Within MS-PBEl, Sn5Ge6C (P3m1) is found to have a density of states N(E) averaged over approximately EF ± 0.4 eV of 0.177 states/eV per atom. Ga2NbZr3C2 (P3m1) was studied in vdW-DF, where its density of states N(E) averaged over approximately EF ± 0.4 eV equals 0.383 states/eV per atom.